Formula, Functional, Remark, Result
Pn-3m SiC2N4(100) on I4/mmm Ba2SnO4(001), r2SCAN+rVV10 with HSE06 band edges, -, VBM of SiC₂N₄ relative to Ba₂SnO₄ -0.621 eV; CBM of SiC₂N₄ relative to Ba₂SnO₄ 0.520 eV
orthorhombic Cu₃AsS₄(010) on top of hexagonal Si₃N₄(101̄0), r2SCAN+rVV10 with HSE06 band edges, -, VBM of Cu₃AsS₄ relative to Si₃N₄ 1.41 eV; CBM of Cu₃AsS₄ relative to Si₃N₄ -3.41 eV
Pnma SrV2O6(001) on Cmcm Al2TiO5(010), r2SCAN+rVV10 with HSE06 band edges, -, VBM of SrV₂O₆ relative to Al₂TiO₅ -0.0927 eV; CBM of SrV₂O₆ relative to Al₂TiO₅ -0.609 eV
cubic BaS(100) on top of monoclinic La₂SiO₅(010), r2SCAN+rVV10 with HSE06 band edges, -, VBM of BaS relative to La₂SiO₅ 1.61 eV; CBM of BaS relative to La₂SiO₅ -1.57 eV
orthorhombic GeSe(100) on top of trigonal SiO₂(011̄1), r2SCAN+rVV10 with HSE06 band edges, -, VBM of GeSe relative to SiO₂ 3.84 eV; CBM of GeSe relative to SiO₂ -2.70 eV
"cubic BeS(111)B on top of cubic Ge(111), lattice match 2", r2SCAN+rVV10 with HSE06 band edges, -, VBM of BeS relative to Ge -2.21 eV; CBM of BeS relative to Ge 1.20 eV
Pnma Ca2Ge(001) on Pnma TlAgTe(100), r2SCAN+rVV10 with HSE06 band edges, -, VBM of Ca₂Ge relative to TlAgTe 0.657 eV; CBM of Ca₂Ge relative to TlAgTe 0.473 eV
P-1 Bi4O7(010) on R-3m NaHoS2(0001), r2SCAN+rVV10 with HSE06 band edges, 4f levels left out, VBM of Bi₄O₇ relative to NaHoS₂ 0.0130 eV; CBM of Bi₄O₇ relative to NaHoS₂ -1.01 eV
trigonal MgI₂(0001) on top of monoclinic In₂Si₂O₇(010), r2SCAN+rVV10 with HSE06 band edges, -, VBM of MgI₂ relative to In₂Si₂O₇ 0.371 eV; CBM of MgI₂ relative to In₂Si₂O₇ -0.270 eV
cubic SrO(100) on top of cubic InAs(110), r2SCAN+rVV10 with HSE06 band edges, -, VBM of SrO relative to InAs -2.03 eV; CBM of SrO relative to InAs 2.46 eV
monoclinic Ta₂O₅(100) on top of 4H SiC(112̄0), r2SCAN+rVV10 with HSE06 band edges, -, VBM of Ta₂O₅ relative to SiC -2.15 eV; CBM of Ta₂O₅ relative to SiC -0.610 eV
cubic NaBr(100) on top of cubic PbSe(100), r2SCAN+rVV10 with HSE06 band edges, -, VBM of NaBr relative to PbSe -2.79 eV; CBM of NaBr relative to PbSe 2.24 eV